Computed values

crystal & system & method & r_I–H (bond cleaved in the reaction) [angstrom] & Mayer bond order of the reaction's scissile I–H bond & Ru-I bond distance (bond that forms during the reaction) [angstrom] & ruthenium-iodine bond order from Mayer analysis for the bond that the reaction forms & Ru-H bond distance (bond that forms during the reaction) [angstrom] & ruthenium-hydrogen bond order from Mayer analysis for the bond that the reaction forms \\
\hline
the reactant complex of the gas-phase oxidative addition RuCl2(CO)2 + HI → RuHCl2I(CO)2 & singlet & ωB97X-D3(BJ) & 1.62 & 0.95 & 2.68 & 0.53 & 3.33 & 0.00 \\